{"formula": "Zn0.5Mn0.5Se", "sg": "F-43m", "case": "random alloy", "xc": "r²SCAN", "energy of mixing [meV per atom]": 11.8, "symmetric Margules parameter W [eV per shared site]": 0.094, "total spin moment per atom [μ_B/atom]": 0.00, "density [g/cc]": 4.84, "relative volume of mixing ΔV_mix/V_Vegard [%]": 0.3}